| crystal | method | remark | thermodynamic energy threshold E$_{thr}$ at 0 K [eV] |
|---|---|---|---|
| the gas-phase dissociative electron attachment e⁻ + S(OH)(OtBu) → S(OtBu)⁻ + OH | CCSD(T)//ωB97X-D3(BJ) | not checked against measurements | 1.44 |
| gas-phase dissociative electron attachment e⁻ + MgCp(tBu) → Mg(tBu) + Cp⁻ | r2SCAN-D4//ωB97X-D3(BJ) | not checked against measurements | 1.70 |
| WCl$_4$(NiPr$_2$)⁺ formation from gas-phase WCl$_5$(NiPr$_2$) (e⁻ + WCl$_5$(NiPr$_2$) → WCl$_4$(NiPr$_2$)⁺ + Cl + 2e⁻) | B2GP-PLYP-D3(BJ)//ωB97X-D3(BJ) | not checked against measurements | 9.38 |
| gas-phase ion-pair formation e⁻ + WO2(NEt2)2 → WO2(NEt2)⁻ + NEt2⁺ (rearranged) + e⁻ | ωB97M-V//ωB97X-D3(BJ) | not checked against measurements | 7.13 |